Computed values

- Ge2SSe (P2_1/m), sheet, 1 layer thick: GGA-PBEsol (remark: doubtful: it includes the strain energy of another functional's geometry) E_f -0.2 eV/atom
- Cd2S3Se2Zn3 (R3m): GGA-PBE (remark: doubtful: it includes the strain energy of another functional's geometry) E_f -0.7 eV/atom
- AsGaInSb (R3m): GGA-PBE E_f -0.1 eV/atom
- HfNb2MnP2 (Pmn21): r²SCAN+rVV10 (remark: doubtful: it includes the strain energy of another functional's geometry) E_f -0.8 eV/atom
- tetragonal O3SrTi: GGA-PBE E_f -3.1 eV/atom; vs experiment: O3SrTi (cubic, Pm-3m): formation enthalpy = -1670.7 kJ/mol, or -3.4631 eV/atom (298 K)
- InGaAl6 (Immm): PET-OMat-S (machine-learned potential) E_f 0.1 eV/atom
- Al2As6Ga3In (Pm): PET-OMat-S (machine-learned potential) E_f -0.4 eV/atom
- Cd2Hg3Se2Te3 (Cm): GGA-PBE E_f -0.3 eV/atom
- fluorite-type CoSi2 (Fm-3m): r²SCAN E_f -0.4 eV/atom; vs experiment: formation enthalpy = -24.6 kcal/mol (298 K)
- rock-salt PbSe (Fm-3m): r²SCAN (remark: doubtful: it includes the strain energy of another functional's geometry) E_f -0.7 eV/atom; vs experiment: formation enthalpy = -24.6 kcal/mol (clausthalite)
- Fe3C (R-3c): r²SCAN (remark: doubtful: it includes the strain energy of another functional's geometry) E_f 0.2 eV/atom; vs experiment: Fe3C (Pnma): formation enthalpy = 0.06483 eV/atom (298 K)
- HfS6Sn2 (R-3), sheet, 1 layer thick: GGA-PBE (remark: doubtful: it includes the strain energy of another functional's geometry) E_f -0.7 eV/atom
- TaW (Cmmm): WC (remark: doubtful: it includes the strain energy of another functional's geometry) E_f -0.1 eV/atom
- AlLaNb2O8 (Cm): GGA-PBE E_f -2.8 eV/atom
- B2 MgSc (Pm-3m): MACE-MPA-0 (machine-learned potential) E_f 0.0 eV/atom
- MoReSe4 (Cm): LDA (remark: doubtful: it includes the strain energy of another functional's geometry) E_f -0.4 eV/atom
- MoN2Nb (Pmm2): SevenNet-l3i5 (machine-learned potential) E_f -0.7 eV/atom
- Ag4IrPt3 (P-6m2): PET-OMat-S (machine-learned potential) E_f 0.1 eV/atom
- AuCo (P4/mmm): GGA-PBEsol (remark: doubtful: it includes the strain energy of another functional's geometry) E_f 0.3 eV/atom
- tetragonal InTe2Tl (I4/mcm): PET-MAD-S 1.6 (machine-learned potential) E_f -0.5 eV/atom
- PtSe3TeTi, sheet: PET-MAD-S 1.6 (machine-learned potential) E_f -0.8 eV/atom
- CdHgS2 (Pmn21): SevenNet-0 (machine-learned potential) E_f -0.4 eV/atom
- AsGe2V (R3m): LDA (remark: doubtful: it includes the strain energy of another functional's geometry) E_f 0.1 eV/atom
- AlAs3In4PSb (P1): PBEsol+D3 E_f -0.2 eV/atom
- Bi4I4S3Se (Pm): AM05 (remark: doubtful: it relaxed to a cell whose proportions differ from the given one's by over 8%) E_f -0.4 eV/atom
- AsClGe2S2Sn2 (Pm): PET-MAD-S 1.6 (machine-learned potential) (remark: doubtful: it includes the strain energy of another functional's geometry) E_f -0.3 eV/atom
- Ba4O12SnTi2Zr (Pmm2): r²SCAN (remark: doubtful: it includes the strain energy of another functional's geometry) E_f -3.2 eV/atom
- Al2CoCu (P4/mmm): LDA (remark: doubtful: it includes the strain energy of another functional's geometry) E_f -0.5 eV/atom
- Ga3InO6 (R3): SevenNet-l3i5 (machine-learned potential) E_f -1.7 eV/atom
- AlGaInO6Sc (R3): GGA-PBE E_f -2.4 eV/atom
- BaHf2O6Sr (Cmmm): GGA-PBE E_f -3.3 eV/atom
- NiPd3Sn4Zr4 (P-43m): GGA-PBE E_f -0.8 eV/atom